Calculated properties

Task: estimate the r²SCAN result for an O atom (bonded to 3 In and 1 Zn; 3.63 Å from the defect) at an O vacancy (charge 0; the missing O was bonded to 2 Ga and 1 Zn; nearest metals Zn at 1.5 Å, Ga at 1.5 Å, Ga at 2.6 Å, In at 3.3 Å and In at 3.8 Å) in low-density non-crystalline InGaZnO4 (mass density 5.24 g/cm³) (remark: not checked against measurements; a learned potential made the glass; includes a lasting rearrangement of the glass; with the core hole its sign may differ).
Answer: initial-state O 1s binding-energy shift (relative to its element's mean in the defect-free film) -0.25 eV and initial-state O 1s binding-energy shift (relative to the same atom without the defect) -0.12 eV